## rocksalt lead selenide, point defect Mgᵢ
r²SCAN+rVV10 results
net atomic charge of Mg from Bader analysis, defect charge state +2: 1.64 e